LiTiNiGa (space group F-43m) / r2SCAN, of the electrons alone, at long wavelengths / birefringence: 0.000 / refractive index: 4.710
Rb3LuF6 (space group I4/mmm) / r2SCAN, of the electrons alone, at long wavelengths / birefringence: 0.026 / refractive index: 1.390
ordered Na0.5Li1.5ZnCl4 (space group P1) / r2SCAN, of the electrons alone, at long wavelengths / birefringence: 0.014 / refractive index: 1.587
elpasolite CLLC (space group Fm-3m) / r2SCAN, of the electrons alone, at long wavelengths / birefringence: 0.000 / refractive index: 1.680
lithium tetrafluoroborate (LiBF4) (space group P63) / r2SCAN, of the electrons alone, at long wavelengths / birefringence: 0.002 / refractive index: 1.244
Ag2GeS3 (space group Cmc21) / r2SCAN, of the electrons alone, at long wavelengths / birefringence: 0.148 / refractive index: 2.689
Na5Li2P5O16 (space group C2/c) / r2SCAN, of the electrons alone, at long wavelengths / birefringence: 0.039 / refractive index: 1.512
BaIBr (space group Pnma) / r2SCAN, of the electrons alone / birefringence: 0.005 / refractive index: 1.965
Cs2PbF6 (space group P-3m1) / HSE06, of the electrons alone, at long wavelengths / birefringence: 0.024 / refractive index: 1.480
OsAsP (space group Pmn21) / r2SCAN, of the electrons alone, at long wavelengths / birefringence: 0.508 / refractive index: 4.119
lithium fluorosulfonate (LiSO3F) (space group C2/m) / r2SCAN, of the electrons alone, at long wavelengths / birefringence: 0.039 / refractive index: 1.456
monoclinic arsenic triselenide (space group P21/c) / r2SCAN, of the electrons alone, at long wavelengths / birefringence: 0.717 / refractive index: 3.011 [experimental value: refractive index 3.24 (monoclinic, single crystal, at 632 nm, principal index n1, larger of two listed)]
LiZnI5 (space group Cm) / r2SCAN, of the electrons alone, at long wavelengths / birefringence: 0.624
BiSbSe2S (space group Pnma) / r2SCAN, of the electrons alone, at long wavelengths / birefringence: 0.749 / refractive index: 3.643
stibioclaudetite (SbAsO3) (space group P21/c) / HSE06+D3, of the electrons alone, at long wavelengths / birefringence: 0.127 / refractive index: 2.044
CsPb2ClF4 (space group P4mm) / r2SCAN, of the electrons alone, at long wavelengths / birefringence: 0.074 / refractive index: 1.768
NaSc(SO4)2 (space group C2/m) / r2SCAN, of the electrons alone, at long wavelengths / birefringence: 0.063 / refractive index: 1.631 [experimental value: NaSc(SO4)2 (β): refractive index 1.569 (single crystal, at 589 nm, greatest principal value)]
tetragonal thallium monosulfide (space group I4/mcm) / r2SCAN, of the electrons alone, at long wavelengths / birefringence: 0.311 / refractive index: 2.920
beta-tin monosulfide / r2SCAN, of the electrons alone, at long wavelengths / birefringence: 1.029 / refractive index: 4.070 [experimental value: SnS (orthorhombic): refractive index 3.6 (single crystal, infrared, extrapolated to zero wavelength, excluding lattice and free-carrier parts, infrared reflection)]
Cs2GeSe4 (space group C2/m) / r2SCAN, of the electrons alone, at long wavelengths / birefringence: 0.186 / refractive index: 2.064
ordered K0.5Li0.5BeF3 (space group C2/c) / r2SCAN, of the electrons alone, at long wavelengths / birefringence: 0.007 / refractive index: 1.391
TeSe (space group P3221) / r2SCAN, of the electrons alone / birefringence: 0.789 / refractive index: 3.950 [experimental value: TeSe (phase not stated): refractive index 2.8 (film, at 550 nm)]
NaNi2S3 (space group P-3m1) / r2SCAN, of the electrons alone, at long wavelengths / birefringence: 1.961
cubic cesium lead chloride / r2SCAN, of the electrons alone / birefringence: 0.000 / refractive index: 1.903